At the r2SCAN+rVV10 level, BiLi$_2$SbSe$_4$ (space group P2/m, #10) shows a net spin moment of 0.00 Bohr magnetons per atom. At the HSE06 level, TiPbO$_3$ (space group Cmc2$_1$, #36) shows an enthalpy of formation of -2.29 eV atom⁻¹. Measurements on TiPbO3 (P4mm) find a formation enthalpy of -1195 kJ/mol, or -2.4765 eV/atom (298 K). According to r²SCAN, the (01-18) surface of La2Sc2Sb3Te (space group R-3m) has a workfunction of 3.41 eV. At the r2SCAN, from the Fermi surface level, Nb$_2$Ti$_2$Ba$_3$KO$_{12}$ (space group P$\bar{4}$m2, #115) shows a directionally averaged Drude plasma energy of 2.57 eV.